Calculated properties

Within DFT-r2SCAN, melt-quenched amorphous FeCoB (atomic ratio Fe:Co:B = 72:8:20) (remark: a learned potential made the glass) is found to have a density of 7.458 g cm⁻³, a mean number of nearest neighbours of 12.4, an average bond length of 2.466 Å and a formation energy of 0.00789 eV per atom. Within DFT-r2SCAN, glassy Zn$_{33.6}$In$_{13.1}$O$_{53.3}$ (remark: a learned potential made the glass) is found to have a static k value of 14.0. Within DFT-r2SCAN, amorphous Si63Mg37 oxynitride with 27% N (remark: a learned potential made the glass) is found to have a static k value of 8.30. glassy AsSe was studied in r2SCAN+rVV10 (remark: a learned potential made the glass), where its density equals 4.455 g cm⁻³, its modulus of elasticity in tension equals 16.9 GPa, its mean number of nearest neighbours equals 2.50, its average bond length equals 2.442 Å and its formation energy equals -0.00904 eV per atom. glassy SiC$_{17.8}$N$_{1.2}$ (density 2.926 g/cm³) was studied in r2SCAN+rVV10 (remark: a learned potential made the glass), where its modulus of elasticity in tension equals 510 GPa, its mean number of nearest neighbours equals 3.50, its average bond length equals 1.540 Å, its formation energy equals 0.523 eV per atom and its p equals 6.1 GPa. amorphous Fe65Nb20Co15 was studied in DFT-r2SCAN (remark: a learned potential made the glass), where its density equals 8.124 g cm⁻³, its mean number of nearest neighbours equals 12.6, its average bond length equals 2.655 Å and its formation energy equals 0.120 eV per atom. Within r2SCAN with HSE06's shift, glassy Hf$_{19.1}$Ti$_{7.8}$Ta$_{5.5}$O$_{67.6}$ (remark: a learned potential made the glass) is found to have a theoretical optical gap E$_{opt}$ from Tauc extrapolation of 4.32 eV and a refractive index at a wavelength of 633 nm of 2.181. Within r2SCAN+D3, glassy SbTe (atomic ratio Sb:Te = 15:85) (remark: a learned potential made the glass) is found to have a formation energy of 0.0613 eV per atom. Within r2SCAN+rVV10, amorphous Ge40As25Se35 (remark: a learned potential made the glass) is found to have a density of 4.793 g cm⁻³, a modulus of elasticity in tension of 32.9 GPa, a mean number of nearest neighbours of 3.07, an average bond length of 2.462 Å and a formation energy of -0.0410 eV per atom. glassy SiCOH (atomic ratio Si:C:O:H = 16:30:10:44, density 2.336 g/cm³) was studied in r2SCAN+rVV10 (remark: a learned potential made the glass), where its modulus of elasticity in tension equals 143 GPa, its average bond length equals 1.725 Å, its formation energy equals -0.400 eV per atom and its p equals 12 GPa. Within DFT-HSE06, amorphous Si59.5Al40.5 oxide (remark: a learned potential made the glass) is found to have a theoretical band gap including tail states of 5.57 eV. amorphous Hf40Al30Zr16Ta14 oxide was studied in r2SCAN+rVV10 (remark: a learned potential made the glass), where its density equals 7.084 g cm⁻³, its modulus of elasticity in tension equals 144 GPa, its average coordination number of the cations equals 5.82, its average bond length equals 2.022 Å and its formation energy equals -3.46 eV per atom. Within r2SCAN with HSE06's shift, glassy Ta$_{11.7}$Ti$_{8.7}$Bi$_{7.4}$La$_{5.7}$O$_{66.4}$ (remark: a learned potential made the glass) is found to have a theoretical optical gap E$_{opt}$ from Tauc extrapolation of 3.99 eV and a refractive index at a wavelength of 633 nm of 2.264. Within r2SCAN+rVV10, glassy Hf$_{18.2}$La$_{18.2}$O$_{63.6}$ (remark: a learned potential made the glass) is found to have a density of 7.731 g cm⁻³, a modulus of elasticity in tension of 109 GPa, an average coordination number of the cations of 6.59, an average bond length of 2.308 Å and a formation energy of -3.77 eV per atom. melt-quenched amorphous FeNbCrB (atomic ratio Fe:Nb:Cr:B = 70:8:6:16) was studied in DFT-r2SCAN (remark: a learned potential made the glass), where its density equals 7.486 g cm⁻³, its mean number of nearest neighbours equals 12.3, its average bond length equals 2.538 Å and its formation energy equals 0.0828 eV per atom. Within DFT-r2SCAN, amorphous Y40Si39B13Al8 oxide (remark: a learned potential made the glass) is found to have a static k value of 9.39. glassy Hf$_{30.8}$Si$_{7.7}$O$_{30.8}$N$_{30.8}$ was studied in r2SCAN+rVV10 (remark: a learned potential made the glass), where its density equals 8.842 g cm⁻³, its modulus of elasticity in tension equals 167 GPa, its average coordination number of the cations equals 5.70, its average bond length equals 2.086 Å and its formation energy equals -2.54 eV per atom. Within r2SCAN with HSE06's shift, amorphous P15Sb5Te45S35 (remark: a learned potential made the glass; this method failed a lab check: Tauc gap, between like materials) is found to have a theoretical optical gap E$_{opt}$ from Tauc extrapolation of 0.832 eV. amorphous Si93Y7 oxide was studied in r2SCAN with HSE06's shift (remark: a learned potential made the glass), where its theoretical optical gap E$_{opt}$ from Tauc extrapolation equals 6.72 eV and its refractive index at a wavelength of 633 nm equals 1.486. melt-quenched amorphous WNiBP (atomic ratio W:Ni:B:P = 38:35:12:15) was studied in DFT-r2SCAN (remark: a learned potential made the glass), where its density equals 12.85 g cm⁻³, its mean number of nearest neighbours equals 11.4, its average bond length equals 2.567 Å and its formation energy equals -0.0470 eV per atom. amorphous Si55B45 oxynitride with 10% N was studied in r2SCAN+rVV10 (remark: a learned potential made the glass), where its density equals 2.097 g cm⁻³, its modulus of elasticity in tension equals 50.5 GPa, its average coordination number of the cations equals 3.51, its average bond length equals 1.537 Å and its formation energy equals -2.56 eV per atom. Within a learned potential, glassy La$_{18.2}$Si$_{15.6}$Ti$_{2.5}$O$_{63.6}$ is found to have a density of 4.612 g cm⁻³, an atomic number density of 67.67 atoms/nm³ and an average coordination number of the cations of 5.764. Within r2SCAN+rVV10, glassy Si$_{24.5}$B$_{4.5}$Al$_{2.8}$Ti$_{2.8}$O$_{65.5}$ (remark: a learned potential made the glass) is found to have a density of 2.320 g cm⁻³, a modulus of elasticity in tension of 63.0 GPa, an average coordination number of the cations of 3.90, an average bond length of 1.624 Å and a formation energy of -2.94 eV per atom. glassy SiC:H (61 at.% Si, 27 at.% C and 12 at.% H, density 2.394 g/cm³) was studied in r2SCAN+rVV10 (remark: a learned potential made the glass), where its modulus of elasticity in tension equals 142 GPa, its average bond length equals 2.096 Å, its formation energy equals 0.223 eV per atom and its p equals -1.4 GPa.